DFT results

Within DFT-LDA, Si substituting for Sb in MgAgSb (F-43m) (1 in 8) (remark: doubtful) is found to have a substitution energy of 0.65 eV.
Within r2SCAN meta-GGA, Cu incorporated on the Ag sublattice in NaAg2 (No. 191) (1 in 18) is found to have a substitution energy of 0.56 eV.